First-principles data

Within r²SCAN+SOC, Sr2Au3Ga6 (space group P31m) is found to have a density of electronic states g(E) within roughly 0.4 eV on either side of the Fermi level of 0.386 states/eV per atom. MgPt2AlGa (space group Fmm2) was studied in PET-MAD-S 1.6 (machine-learned potential), where its Voigt–Reuss–Hill shear modulus equals 34.90 GPa, its Hill Young's modulus EH equals 95.11 GPa, its highest zone-center phonon frequency of the computed cell equals 382.6 1/cm, its energy of mixing ΔE_mix (reference states: MgPt2Ga2 and MgPt2Al2, both in space group Pmmn) equals -1.467 meV per atom, its Poisson's ratio (Voigt–Reuss–Hill average) equals 0.363 and its polycrystalline longitudinal sound velocity equals 3.995 km s⁻¹. Within vdW-DF-cx, Ta substituting for Ti in CaTi2O4 (space group Cmcm) (1 in 12) is found to have a density of electronic states g(E) within roughly 0.4 eV on either side of the Fermi level of 0.420 states/eV per atom. A (100)-oriented slab of MgBiS2Br (thickness: approx. 13 Å, indexing: ordered cell) was studied in WC, where its electron affinity equals 3.89 eV. Within EAM (force field), CoPt2Cu2 (space group R-3m) is found to have a bulk modulus K of 169 GPa. Within HISS+SOC, the (11-20) facet of LaAlWO6 (space group P312) (thickness t = 7.6 Å) is found to have a theoretical smallest valence-to-conduction band gap at the same k-point of 4.995 eV. Experiment gives Fe (γ (fcc), Fm-3m) an ordered moment of 0.7 μB (for Fe, approximate, metastable γ-Fe at low temperature). Within r²SCAN, A15 Fe (space group Pm-3n) is found to have a density of electronic states g(E) within roughly 0.2 eV on either side of the Fermi level of 0.765 states/eV per atom, an electron spin polarization in an energy window around EF of -67.77 % and a highest spin magnetic moment among all atomic sites of 2.819 Bohr magnetons. Within optB88-vdW, Mg4Zn3 (space group P63/m) is found to have a density of electronic states g(E) within roughly 0.4 eV on either side of the Fermi level of 0.306 states/eV per atom.